Simulation summary

YAu2 (space group No. 139), (111) top surface, current in that plane and perpendicular to [1-10], single crystal with fully diffuse surfaces | r2SCAN + a Boltzmann size-effect model (remark: not checked against measurements; its bulk resistivity comes from a calculation that missed its lab check) | ρ_film (5 nm, 295 K) 20.9 micro-ohm cm | ρ_film (10 nm, 295 K) 15.4 micro-ohm cm | ρ_film (20 nm, 295 K) 12.3 micro-ohm cm
Mo(CH3)Cl* on Mo(110) | optB88-vdW//rev-vdW-DF2 (remark: the same calculation in rev-vdW-DF2 missed its lab check) | reaction energy to form it from solid molybdenum and gaseous CH4, HCl and H2 -1.15 eV
anatase TiO2, (001) film at -0.5% biaxial strain, space group I41/amd, the ideal anatase cell's axes a ≤ b | GGA-PBEsol (remark: the same calculation in r2SCAN+rVV10 missed its lab check; r2SCAN+rVV10 missed a lab check of how strain shifts anatase's soft mode) | soft TO mode frequency for E ∥ a 235 cm⁻¹ | soft-mode wavenumber along b 235 cm⁻¹ | c-axis soft-mode frequency 324 cm⁻¹ | soft-mode fraction of the ionic dielectric tensor component ε_ion,aa 0.78 | ratio of the soft-mode dielectric strength to the ionic permittivity along b 0.78 | soft-mode fraction of the ionic dielectric constant along c 1
a-Si3N4 surface bearing 4.3 NH2 groups and 4.3 NH groups per nm², tetrakis(dimethylamido)hafnium adsorbed on a full inhibitor layer of methanesulfonic acid (bound by MeSO3H + NH2* → CH3SO3* + NH3; 3.4 per nm²), less one molecule per cell,, 1.16 nm² cell | rev-vdW-DF2//r2SCAN+rVV10 (remark: not checked against measurements; one patch of a glass that a learned potential made; the slab has a lower form) | molecular ΔE_ads (negative for binding) -0.84 eV
180° wall between polar domains on the (10-10) plane of wurtzite Ga0.917In0.083N, the zigzag inversion boundary IDB*, one random arrangement of 216 sites | LDA on r2SCAN+rVV10 geometries (remark: not checked against measurements) | domain-wall energy 324 mJ/m² | mean ΔEDW,mig (flat wall, single step) 582 mJ/m²
alpha-quartz SiO2, B_Si-V_O complex, net spin 0 μB at charge +1 and 1 μB at charge 0, in a metastable form at charge +1 | r²SCAN (remark: other motions may carry the capture; the carrier changes its orbital on the way; one vibration describes it poorly; such barriers missed their lab check, and real ones can be far lower) | Marcus electron-capture barrier, q = +1 0.21 eV
the gas-phase dissociative electron attachment e⁻ + SnCl(NMe2)2 → Sn(NMe2)2 + Cl⁻ | PBE0-D3(BJ)//ωB97X-D3(BJ) (remark: not checked against measurements) | thermodynamic threshold (T = 0 K) -1.12 eV
Fe in place of Ti paired with a vacancy of O at the 180° domain wall on (100) in tetragonal PbTiO3, with a and b clamped to SrTiO3, charge +1, defect at (0.5, 0.5, 0.5) and (0, 0.5, 0.5) of the non-polar parent's cell, one defect per 65 Å² of wall, wall moving held flat | HSE06 on r2SCAN+rVV10 geometries (remark: not checked against measurements; uncorrected for its images' field, which can attract the wall; may not be converged with the cell's length) | activation energy of the single wall step that crosses the defect, taken in the easier direction 0.131 eV | activation energy for the domain wall to step through the defect (harder direction) 0.432 eV | overall energy barrier for the domain wall to pass the defect, easier direction 0.800 eV | overall migration barrier of the domain wall past the defect in the harder direction 0.801 eV